Within r2SCAN meta-GGA, the 121Sb Mössbauer spectrum of PbSbO2Br (space group Cmcm) is found to have a Sb Mössbauer isomer shift with respect to InSb of -4.43 mm/s, an antimony nuclear quadrupole coupling e²Qq of 11.99 mm/s, a Vzz at the Sb nucleus of -27.3 ×10²¹ V/m² and an EFG asymmetry parameter η at the Sb site of 0.21.
Within r²SCAN+rVV10, C11H12N2O3S (space group P-1) is found to have a H–O nearest-neighbor distance of 1.00 Å, a H–N nearest-neighbor distance of 1.01 Å, a C–H nearest-neighbor distance of 1.08 Å, a C–O nearest-neighbor distance of 1.21 Å, a C–N nearest-neighbor distance of 1.33 Å and a smallest carbon–carbon separation d_min of 1.39 Å.
the lanthanum bismuth arsenide La₃BiAs (space group Pnma, no. 62) was studied in r²SCAN+rVV10, where its La–As nearest-neighbor distance equals 2.89 Å and its La–Bi nearest-neighbor distance equals 3.40 Å.
the calcium iridium silver carbide Ca₂IrAgC (space group P4/mmm, no. 123) was studied in r2SCAN meta-GGA, where its imaginary part of the interband dielectric function at 0.5 eV equals 16, its imaginary part of the interband dielectric function at 0.75 eV equals 18, its imaginary part of the interband dielectric function at 1 eV equals 20, its imaginary part of the interband dielectric function at 1.25 eV equals 21, its imaginary part of the interband dielectric function at 1.5 eV equals 11 and its imaginary part of the interband dielectric function at 2 eV equals 6.0.
Within r2SCAN meta-GGA, the strontium tin silicide Sr₂SnSi₂ (space group Cmmm, no. 65) is found to have a Drude plasma energy ħΩ_p of 3.99 eV, an rms electron group velocity at EF of 7.50 ×10⁵ m/s, a ρλ of 25.0 ×10⁻¹⁶ Ω m², an ωp,min of 3.41 eV, a highest plasma frequency ωp in any direction of 4.64 eV and a ρ × λ (best axis) of 19.7 ×10⁻¹⁶ Ω m².
Within r2SCAN meta-GGA, RhIr2Si2 (space group P-3m1) (remark: metallic, and in good metals electrons carry most of the heat) is found to have a K/G of 2.26, a longitudinal sound velocity vL of 5.55 km/s, a transverse sound velocity of 2.93 km/s, an average acoustic velocity of 3.28 km/s, a θ_Debye of 405 K and a κ_min of 1.1 W m⁻¹ K⁻¹.
Within r2SCAN meta-GGA, the nickel platinum antimonide Ni₁₂PtSb₃ (space group P4/mmm, no. 123) is found to have a ρλ along the worst axis of 35.6 ×10⁻¹⁶ Ω m² and a spin polarization P of the electric current of 3 %.
Mn₂Fe₃Ga₃ intermetallic (space group Pmmm, no. 47) was studied in r2SCAN meta-GGA, where its Drude plasma energy ħΩ_p equals 4.59 eV, its rms electron group velocity at EF equals 4.58 ×10⁵ m/s, its ρλ equals 13.0 ×10⁻¹⁶ Ω m², its ωp,min equals 3.96 eV, its highest plasma frequency ωp in any direction equals 5.41 eV and its ρ × λ (best axis) equals 10.5 ×10⁻¹⁶ Ω m².
Within r2SCAN meta-GGA, Ag₆SeF₁₂ (space group R3̄, no. 148) is found to have a Drude plasma energy ħΩ_p of 0.62 eV, an rms electron group velocity at EF of 0.72 ×10⁵ m/s, a ρλ of 102 ×10⁻¹⁶ Ω m², an ωp,min of 0.53 eV, a highest plasma frequency ωp in any direction of 0.66 eV and a ρ × λ (best axis) of 91.0 ×10⁻¹⁶ Ω m².
the scandium vanadium carbide Sc₂V₂C₃ (space group C2/m, no. 12) was studied in r2SCAN meta-GGA, where its volume-normalised absorption cross-section of a small spherical particle in water over 400–700 nm equals 16 μm²/μm³ and its volume-normalised absorption cross-section of a small spherical particle in water over 700–1350 nm equals 6.2 μm²/μm³.
Within r2SCAN meta-GGA, Nb₂Co intermetallic (space group I4/mcm, no. 140) is found to have a spectral reflectance R(λ) at 450 nm of 59 %, a spectral reflectance R(λ) at 550 nm of 61 %, a spectral reflectance R(λ) at 633 nm of 65 % and a spectral reflectance R(λ) at 650 nm of 65 %.
C₁₀H₁₆Br₂N₂O₂S (space group P1̄, no. 2) was studied in r²SCAN+rVV10 shifted to the HSE06 gap, where its n(589 nm) at 40° from the b axis equals 1.74, its index of refraction at 35° to the a-axis for a wavelength of 589 nm equals 1.75 and its n (λ = 589 nm, E at 3° to c) equals 1.85.
Within r²SCAN+rVV10, NbH10C4OS2Cl3 (space group P1) is found to have an effective mass of electrons at an angle of 3° to the crystallographic b axis of 3.6 mₑ and an electron effective mass me* at 19° from the (001) normal of 41 mₑ.
the barium gallium oxide Ba₃GaO₅ (space group I4/mcm, no. 140) was studied in HSE06 hybrid DFT, where its calculated Eg^dir equals 0.30 eV.
Within r2SCAN meta-GGA, BaSiB2Se6 (space group P1) is found to have an effective mass of electrons of 0.61 mₑ.
Within r2SCAN meta-GGA, Pb2ZrTiO6 (space group Cc) is found to have an electron effective mass at 14° from the c axis of 2.2 mₑ, a me*[010] of 4.8 mₑ and an electron effective mass at 14° from the normal to the bc plane of 4.8 mₑ.